Formula, Symmetry, Theory, Result
CsLiTiCl6, P312, r²SCAN+rVV10, mean Bader basin volume (Cs) 38.5 Å³; mean Bader basin volume (Li) 3.5 Å³; mean Bader basin volume (Ti) 8.2 Å³; mean Bader basin volume (Cl) 31.6 Å³
Ru3Sr2B5, C2, DFT-r2SCAN, mean Bader basin volume (Sr) 18.1 Å³; mean Bader basin volume (Ru) 18.5 Å³; mean Bader basin volume (B) 10.6 Å³
ordered Ba0.5Sr0.375Ca0.125, C2/m, DFT-r2SCAN, mean Bader basin volume (Ba) 57.0 Å³; mean Bader basin volume (Sr) 58.8 Å³; mean Bader basin volume (Ca) 77.9 Å³
Ba6N3Se, P21/m, r²SCAN+rVV10, mean Bader basin volume (Ba) 35.6 Å³; mean Bader basin volume (N) 21.3 Å³; mean Bader basin volume (Se) 41.1 Å³
WScSr2O6, P-1, r²SCAN+U, mean Bader basin volume (Sr) 16.1 Å³; mean Bader basin volume (Sc) 8.1 Å³; mean Bader basin volume (W) 9.4 Å³; mean Bader basin volume (O) 13.3 Å³
Rb3LaCe2Te6, C2/m, r²SCAN+rVV10, mean Bader basin volume (Rb) 30.2 Å³; mean Bader basin volume (La) 23.9 Å³; mean Bader basin volume (Ce) 23.2 Å³; mean Bader basin volume (Te) 53.1 Å³
corundum-type Nb2Co4O9, -, r²SCAN+U, mean Bader basin volume (Co) 9.3 Å³; mean Bader basin volume (Nb) 9.2 Å³; mean Bader basin volume (O) 12.1 Å³
AuLa4O4I3, Amm2, r²SCAN+rVV10, mean Bader basin volume (La) 19.8 Å³; mean Bader basin volume (Au) 35.2 Å³; mean Bader basin volume (O) 13.3 Å³; mean Bader basin volume (I) 40.8 Å³